Computed values

NaScSnBr6 in P-31c / r²SCAN+rVV10 / absolute value of the nuclear quadrupole coupling constant of scandium 0.367 MHz / highest ν_NQR(Sc) 0.079 MHz / main component V_zz of the EFG tensor at Sn 0.33 ×10²¹ V/m² / electric field gradient asymmetry η at the tin nucleus 0.00 / main component V_zz of the EFG tensor at Br 18.4 ×10²¹ V/m² / electric field gradient asymmetry η at the bromine nucleus 0.62
SnZr2SiTe2 in P-4m2 / r2SCAN / average Bader charge of Zr 1.55 e / average Bader charge of Sn -0.37 e / average Bader charge of Si -0.81 e / average Bader charge of Te -0.96 e
K2Fe(SO4)2·2H2O in P-1 / r²SCAN+U / average Bader charge of K 0.89 e / average Bader charge of Fe 1.57 e / average Bader charge of H 0.64 e / average Bader charge of S 4.07 e / average Bader charge of O -1.40 e
Rh3Zr4Ge in Pm / r2SCAN (remark: metallic, and in good metals electrons carry most of the heat) / K/μ 3.59 / v_l 5.02 km s⁻¹ / speed of sound (transverse waves) 2.26 km s⁻¹ / average sound velocity 2.55 km s⁻¹ / Debye characteristic temperature 287 K / minimum lattice thermal conductivity 0.76 W m-1 K-1